{"formula": "Ga4AlN5", "sg": "I-4", "xc": "MACE-MPA-0 (machine-learned potential)", "shear modulus (Hill average) [GPa]": 99.18, "Young's modulus (Hill average) [GPa]": 245.7, "elastic constant C11 [GPa]": 263.2, "elastic constant C12 [GPa]": 86.04, "elastic constant C13 [GPa]": 121.3, "elastic constant C33 [GPa]": 225.7}